Computed values

| crystal | symmetry | method | lowest optical phonon frequency at Γ (imaginary shown as negative) [cm^-1] |
|---|---|---|---|
| PdPbI6 | R-3m | LDA | -47.69 |
| Au2Sn3Pb | Pn-3m | HSE06 | 28.54 |